Within binary-encounter-Bethe (BEB) theory on G0W0 levels//ωB97X-D3(BJ), gaseous AlMe2(SiMe3) (name: dimethyl(trimethylsilyl)aluminium) (remark: not checked against measurements) is found to have a total electron-impact ionization cross section at 70 eV of 23.8 Å², a total electron-impact ionization cross section at 100 eV of 22.5 Å², a total electron-impact ionization cross section at 200 eV of 17.1 Å², a total electron-impact ionization cross section at 500 eV of 9.69 Å² and a total electron-impact ionization cross section at 1000 eV of 5.79 Å².
Within binary-encounter-Bethe (BEB) theory on G0W0 levels//ωB97X-D3(BJ), gaseous CoMe2 (name: dimethylcobalt) (remark: not checked against measurements) is found to have a total electron-impact ionization cross section at 70 eV of 10.1 Å², a total electron-impact ionization cross section at 100 eV of 10.1 Å², a total electron-impact ionization cross section at 200 eV of 8.56 Å², a total electron-impact ionization cross section at 500 eV of 5.41 Å² and a total electron-impact ionization cross section at 1000 eV of 3.40 Å².
Within binary-encounter-Bethe (BEB) theory on G0W0 levels//ωB97X-D3(BJ), gaseous Se(NCO)2 (name: bis(isocyanato)selenium) (remark: not checked against measurements) is found to have a total electron-impact ionization cross section at 70 eV of 12.7 Å², a total electron-impact ionization cross section at 100 eV of 12.7 Å², a total electron-impact ionization cross section at 200 eV of 10.5 Å², a total electron-impact ionization cross section at 500 eV of 6.38 Å² and a total electron-impact ionization cross section at 1000 eV of 3.92 Å².
gaseous V(NtBu)H3 (name: (tert-butylimido)trihydridovanadium) was studied in binary-encounter-Bethe (BEB) theory on Hartree-Fock orbitals with an ωB97M-V threshold (remark: not checked against measurements; its ionization threshold is unsure), where its total electron-impact ionization cross section at 70 eV equals 16.9 Å², its total electron-impact ionization cross section at 100 eV equals 16.6 Å², its total electron-impact ionization cross section at 200 eV equals 13.3 Å², its total electron-impact ionization cross section at 500 eV equals 7.91 Å² and its total electron-impact ionization cross section at 1000 eV equals 4.82 Å².
Within binary-encounter-Bethe (BEB) theory on G0W0 levels//ωB97X-D3(BJ), gaseous AuMe2 (name: dimethylgold) (remark: not checked against measurements) is found to have a total electron-impact ionization cross section at 70 eV of 13.8 Å², a total electron-impact ionization cross section at 100 eV of 13.4 Å², a total electron-impact ionization cross section at 200 eV of 10.7 Å², a total electron-impact ionization cross section at 500 eV of 6.33 Å² and a total electron-impact ionization cross section at 1000 eV of 3.85 Å².
gaseous WCl5 (name: tungsten pentachloride) was studied in binary-encounter-Bethe (BEB) theory on G0W0 levels//ωB97X-D3(BJ) (remark: not checked against measurements), where its total electron-impact ionization cross section at 70 eV equals 21.8 Å², its total electron-impact ionization cross section at 100 eV equals 20.9 Å², its total electron-impact ionization cross section at 200 eV equals 16.1 Å², its total electron-impact ionization cross section at 500 eV equals 9.26 Å² and its total electron-impact ionization cross section at 1000 eV equals 5.56 Å².
gaseous SnMe2(NH2)2 (name: diamidodimethyltin) was studied in binary-encounter-Bethe (BEB) theory on G0W0 levels//ωB97X-D3(BJ) (remark: not checked against measurements), where its total electron-impact ionization cross section at 70 eV equals 16.4 Å², its total electron-impact ionization cross section at 100 eV equals 15.7 Å², its total electron-impact ionization cross section at 200 eV equals 12.3 Å², its total electron-impact ionization cross section at 500 eV equals 7.07 Å² and its total electron-impact ionization cross section at 1000 eV equals 4.25 Å².
gaseous CHF2CHF (name: 1,2,2-trifluoroethyl radical) was studied in binary-encounter-Bethe (BEB) theory on G0W0 levels//ωB97X-D3(BJ) (remark: not checked against measurements), where its total electron-impact ionization cross section at 70 eV equals 7.14 Å², its total electron-impact ionization cross section at 100 eV equals 7.57 Å², its total electron-impact ionization cross section at 200 eV equals 6.82 Å², its total electron-impact ionization cross section at 500 eV equals 4.44 Å² and its total electron-impact ionization cross section at 1000 eV equals 2.81 Å².